Simulation summary

We ran LAK on r2SCAN geometries on an O atom (bonded to 2 In and 1 Ga; 2.73 Å from the defect) at interstitial H (charge -1; as a hydroxyl; nearest metals Zn at 2.5 Å, Ga at 2.7 Å, In at 2.7 Å, Zn at 2.7 Å and In at 2.9 Å) in amorphous InGaZnO_x (In/Ga/Zn molar ratio 3/1/1) (remark: such values missed their lab check; a learned potential made the glass; it may ionize in a larger cell; metals trap two of the electrons, and in HSE06 such forms are almost never as stable as charge +1) and found that its ¹⁷O quadrupolar coupling constant C_Q is 1.84 MHz.